First-principles data

Calculations on the Na–Na complex (Na_Zn–Na_Zn) in sphalerite (zinc sulfide) with r2SCAN yield a lowest energy found relative to the nearest pair (charge -2, 5.39 Å apart) of -0.22 eV.
With r²SCAN with HSE06 band edges, we obtain for a Zr-on-Sc substitution in Sc2KF7 in Cmmm, no. 65 an emission width at 300 K (hole capture at charge 0) of 0.69 eV.
Calculations on interstitial H in La2W2O9 in P-1 with HSE06 yield a transition level above valence band (+1/0) of 3.94 eV, a transition level below conduction band (+1/0) of 0.55 eV, a transition level above valence band (0/-1) of 4.06 eV and a transition level below conduction band (0/-1) of 0.43 eV.
With r2SCAN, we obtain for Ir3Rh3V2(001) surface in Amm2, no. 38 (2 Ir termination above VIr) a work function of 5.20 eV.
Calculations on a Mg-on-Er substitution in xenotime erbium phosphate with r²SCAN with HSE06 band edges (remark: further charges may be stable) yield an emission width at 300 K (electron capture at charge 0) of 0.79 eV.
Calculations on Li on Ca's site in SrCa3Hf4O12 in Pm (site 1b at 0.98 0.5 0.91, in the growth that favours it most) with r²SCAN with HSE06 band edges yield a formation energy with Fermi level in mid gap of -0.05 eV.
With r2SCAN, we obtain for the (123) surface of Sr3In11 in Immm (ending in In over In and 2 In) a tensile surface stress averaged over directions of 1.0 N/m.
With r²SCAN+rVV10, we obtain for GaCd2AgTe4 in I-42m, no. 121 an energy of formation of -0.40 eV/atom.
With r²SCAN+rVV10, we obtain for the (112) surface of Ag2CdGeTe4 in I-4 (ending in 3 Te over Ag2CdGe, from the bulk band edges) an ionization energy of 5.35 eV.
Calculations on an interstitial H atom in AlScLa2O6 in P2_1/c, no. 14 with HSE06 yield a transition level above valence band (+1/-1) of 3.94 eV and a transition level below conduction band (+1/-1) of 1.97 eV.
With r2SCAN, we obtain for the Ba–Mg complex (Ba_Hf–Mg_Hf) in baddeleyite-type hafnium oxide (remark: the host may rearrange around Ba_Hf–Mg_Hf(-2); the host may rearrange around Ba_Hf(0)) a binding energy (positive if they attract) (Ba_Hf(0) + Mg_Hf(-2) → Ba_Hf–Mg_Hf(-2)) of 1.81 eV.
With r²SCAN with HSE06 band edges, we obtain for a W-on-vanadium substitution in barium orthovanadate in R-3m, no. 166 a zero phonon line (hole capture at charge 0) of 4.32 eV, a relaxation energy (hole capture at charge 0) of 0.96 eV, a mean phonon energy (hole capture at charge 0) of 81 meV, a lower bound on the Huang Rhys factor (hole capture at charge 0) of 11.8, a classical barrier to nonradiative capture (hole capture at charge 0) of 2.96 eV and an emission peak if radiative (hole capture at charge 0) of 3.37 eV.
With HSE06, we obtain for CdMg3Se4(210) surface in P-43m, no. 215 (half a plane of Mg termination above 2 Se, from the bulk band edges) an ionization energy of 6.76 eV.
With HSE06, we obtain for Cd3TeSe2(010) surface in Fdd2, no. 43 (Se termination above Cd2Te, from the bulk band edges) an electron affinity of 4.62 eV.
With r2SCAN, we obtain for the (101) surface of SrPdAgGe2 in I-4m2 (ending in half a plane of Sr over Ag) a work function of 2.62 eV.
With HSE06, we obtain for melilite-type ZnBa2Ge2O7(110) surface (Ba termination above 2 O, from the bulk band edges) an electron affinity of 0.82 eV.